{"compound": "adsorbate-free Cu(111)", "system": "surface Cu atom (bonded to 9 Cu, and to O of the adsorbate; 0.1 Å above the adsorbate-free surface's top heavy atom; one of 2 alike) beside intact adsorbed SiMe2(OMe)2, adsorbed at a surface density of 1.14 × 10¹⁴ per cm²", "method": "PBEsol ΔSCF on r²SCAN+rVV10 geometries", "remark": "its lab check passed, but had no case like this", "Cu 2p3/2 core-level binding energy relative to E_F (calibrated against one experimental peak) [eV]": 932.45, "Cu 2p3/2 core-level shift with respect to the substrate line [eV]": -0.36}